Computed values

Within mBEEF, trigonal CMo2N2Ti [P3m1] is found to have a spin polarization P close to the Fermi level of -49.31 % and a largest atomic spin magnetic moment of 0.327 μ_B.
rhombohedral As3BiS2Te4 [R3m] (in the BiSb3S2Te4 lattice) was studied in r²SCAN+D3(BJ)-ATM, where its calculated lowest direct bandgap equals 0.396 eV.